First-principles data

| compound | case | theory | remark | result |
|---|---|---|---|---|
| amorphous SiO2 surface with 1.4 free OH/nm² | etch step (*O)3Si(OH) + HF(g) → (*O)3SiF + H2O(g) (HF replacing OH), at the Si that starts bonded to O at 1.62, O at 1.64, O at 1.64 and O at 1.66 Å, whose 1.62 Å bond breaks, 1.45 nm² cell | HSE06-D3(BJ)//r2SCAN+rVV10 | one patch of a glass that a learned potential made; one site of one small amorphous model; other bonds change too; the surface is metastable, as it has a lower form | calculated gap of the thin slab with its surface states (after the step, with any gaseous product gone) 6.95 eV; highest occupied level of the slab (after the step, with any gaseous product gone, relative to vacuum) -8.98 eV; lowest unoccupied level of the slab (after the step, with any gaseous product gone, relative to vacuum) -2.03 eV |
| hydroxylated MgO(111), with 13.1 bridging OH per nm² | band of the Si-O stretch of O bonded to three Mg and Si (one mode per cell) at the reacting site after the step O-H* + SiMe3(NMe2) → O-SiMe3* + HNMe2, 0.9 nm² cell | r2SCAN+rVV10 | the product may have lower forms | mean length of the stretching bonds 1.621 Å; Cartesian force constant between the bond's two atoms (along the bond) 28.1 eV/Å²; share of the named motion in the band 70 % |
| a-InGaZnO4 | Ga atom (bonded to 4 O; 3.31 Å from the defect) at an O vacancy (charge +2; the missing O was bonded to 1 In, 1 Ga and 1 Zn; nearest metals Ga at 2.3 Å, In at 2.5 Å, Zn at 2.7 Å, Ga at 2.7 Å and Ga at 3.2 Å) | HSE06 on r2SCAN geometries | such values missed their lab check; a learned potential made the glass | quadrupole coupling C_Q of ⁷¹Ga 26.3 MHz |
| CH3C(CH)NCHCHNC(CH3)CH3 on the Al/Ni-terminated (110) surface of NiAl | - | RPBE//rev-vdW-DF2 | the same calculation in rev-vdW-DF2 missed its lab check | formation energy (against CH4(g), NH3(g) and H2(g)) 11.35 eV |
| Mo(110)/PtAl(001) (bcc/B20) heterostructure | listed from the bottom up, matched at 20:6 surface cells, strained by up to 1%, each crystal's close-packed rows turned from the last one's by 6° | LAK + Landauer transport | the same calculation in r2SCAN missed its lab check on sharp joins of pure metals; an idealized interface; sensitive to the cell, as the crystal has few channels | specific resistance 7.14 fΩ m²; mean electron reflection probability (incident from the lower Mo) 91.0 %; mean electron reflection probability (incident from the upper PtAl) 49.1 %; Landauer conductance per area 0.09807 ×10¹⁵ S/m² |
| aqueous conversion of [Zn(C2H2N3)(H2O)5]⁺ (octahedral, singlet, ligand bound by 1 ring N) to [Zn(C2H3N3)(OH)(H2O)2]⁺ (tetrahedral, singlet, ligand bound by 1 ring N, protonated at ring N) | balanced by liquid water; ligand, in any protonation state: 1,2,4-triazole | ωB97M-V/SMD//B3LYP-D4 with no outer waters | not checked against measurements | standard Gibbs energy change at 25 °C 4.6 kJ/mol |
| w-GaN with 6.25% Ge and 2.08% compensating vacancies on the cation sublattice | stress-free, one quasi-random Ga44Ge3N48 cell | DFT (LDA) | not checked against measurements | lattice constant a 3.151 Å; lattice constant c 5.137 Å |
| α-Al2O3 (0001) (hydroxylated, bridging OH: 15.3 nm⁻²) | surface O atom (bonded to H and Al, and to Al of the adsorbate; donating 2 H bonds to O; 0.2 Å above the adsorbate-free surface's top heavy atom) beside the adsorbed product of the step O-H* + O-AlMe2* → (O)2AlMe* + CH4 (earlier: AlMe3 monomer binds at O-H and loses Me as CH4), coverage 0.73 per nm² | HSE06 ΔSCF on r2SCAN+rVV10 geometries | its lab check passed, but had no case like this; the product may have lower forms | core-level O 1s binding energy (from the vacuum level of the adsorbate-free surface, calibrated to one measured line) 536.22 eV; core-level O 1s binding-energy shift (relative to the substrate's own line) 2.06 eV |